Simulation summary

With DFT-r2SCAN, we obtain for substitutional Y on the Ga site at a pure-edge threading dislocation (b = a) in gallium nitride (GaN) (P6_3mc) (Burgers vector 1/3⟨11-20⟩, line along [0001], glide plane (1-100), core structure: 5/7 ring, one defect per 10.4 Å of line) (remark: this method missed its lab check in Si) a binding energy to the dislocation (positive if they attract, charge 0) of 1.83 eV.
With DFT-r2SCAN, we obtain for interstitial V at the perfect screw dislocation in Si (Fd-3m) (Burgers vector 1/2⟨110⟩, line along ⟨110⟩, core structure: glide set, reconstructed with a double period, one defect per 15.4 Å of line) (remark: this method missed its lab check; the clean core has a lower form, which was corrected for) a binding energy to the dislocation (positive if they attract, charge +1) of 0.41 eV and a binding energy to the dislocation (positive if they attract, charge 0) of 0.69 eV.